According to HSE06+D3(BJ), an ultrathin sheet of trigonal ZrCl [P-3m1] (1-layer slab) has a WF of 4.43 eV. At the DFT-LDA level, a tetragonal MnCoNi$_{2}$(100) slab [I4/mmm] (6.9-Å-thick slab) shows a WF of 4.53 eV. According to HSE06 hybrid DFT, the (110) surface of IrSbAs [P21/c] (8.5 Å film) has a WF of 4.74 eV. At the DFT (PBEsol) level, the (110) surface of Ni3InAl2 [P4/mmm] (4.1 Å film) shows a WF of 4.68 eV. According to HSE06 hybrid DFT, a monoclinic Pd$_{8}$Si$_{2}$P(110) slab [C2/m] (11.6-Å-thick slab) has a WF of 4.49 eV. At the r2SCAN meta-GGA level, an orthorhombic Ag$_{2}$In(010) slab [Pnma] (6.3-Å-thick slab) shows a WF of 4.03 eV. At the HISS+SOC level, the (100) surface of YCoSn [Pnma] (14.4 Å film) (remark: doubtful: this k-mesh is coarse for a metal) shows a WF of 4.38 eV. At the DFT (PBEsol) level, the (100) surface of Zn2InAl2 [I4/mmm] (5.9 Å film) shows a WF of 4.37 eV. At the DFT (PBEsol) level, a rhombohedral Ti$_{7}$Sn$_{4}$(10-11) slab [R-3m] (14.3-Å-thick slab) shows a WF of 3.84 eV. At the optB88-vdW level, a tetragonal MgTi$_{2}$Pt$_{2}$(100) slab [P4/mbm] (3.8-Å-thick slab) shows a WF of 4.25 eV. According to r2SCAN meta-GGA, a tetragonal MgTiNi(100) slab [P4/nmm] (7.5-Å-thick slab) has a WF of 3.76 eV. According to DFT (PBEsol), a monoclinic Fe$_{2}$Ir(100) slab [C2/m] (4.2-Å-thick slab) has a WF of 4.66 eV.